DFT results

According to transition-state theory on PBEsol with r2SCAN+rVV10's prefactor, Au single adatom on graphene, 3% biaxial stretch (remark: the same calculation in r2SCAN+rVV10 missed its lab check on barriers; only a scale, as the barrier is under 3 kT) has an adatom hop rate per path along the easy diffusion direction at 25 °C of 1.5e+11 s⁻¹, an adatom hop rate per path along the easy diffusion direction at 100 °C of 2e+11 s⁻¹, an adatom hop rate per path along the easy diffusion direction at 250 °C of 2.8e+11 s⁻¹ and an adatom hop rate per path along the easy diffusion direction at 400 °C of 3.3e+11 s⁻¹.

According to transition-state theory on PBEsol with r2SCAN+rVV10's prefactor, an individual aluminum atom adsorbed on the (0001) surface of ruthenium under an equibiaxial compressive strain of 3% (remark: not checked against measurements; only a scale, as the barrier is under 3 kT) has an adatom hop rate per path along the easy diffusion direction at 250 °C of 1.9e+11 s⁻¹ and an adatom hop rate per path along the easy diffusion direction at 400 °C of 3.6e+11 s⁻¹.